1. the aqueous oxidation of the Si-H bond of Si(SiH3)2F-H (a cluster model of silicon) by H2O2 with F⁻, 3 further explicit waters, etchant at 1 mol/L, its parts already together, multistep oxidation: ωB97M-V/C-PCM//B3LYP-D4 (remark: this method missed its lab check) ΔG‡(25 °C, largest rise from reactants or any earlier minimum, incl. off-path) 78.7 kJ/mol, log10 of the per-bond transition state theory rate in s⁻¹ at 25 °C with 1 M preformed etchant complex -1.0
2. α-alumina, C-Ga pair (C_Al–Ga_Al), charge +3, spin 1, about C1 symmetry, nucleus: O with 3 Al at 1.84 to 2.03 Å, 2.81 Å from the atom with the most spin: DD-PBE0 on HSE06 geometries ¹⁷O Fermi contact term -28.5 MHz, anisotropic ¹⁷O hyperfine coupling constant b (A∥ = a + 2b) -59.4 MHz, nuclear quadrupole coupling constant of ¹⁷O -12.4 MHz, site spin magnetisation (Voronoi-cell integration) 0.759 electrons